First-principles data

Pt2Cu3 (space group No. 12)
functional: optB88-vdW
density of states within about 0.4 eV of the Fermi level: 0.582 states/eV per atom

HfTiCu (space group P4/mmm), (110) surface, 8.6 Å film
functional: DFT-PBEsol
work function: 4.0 eV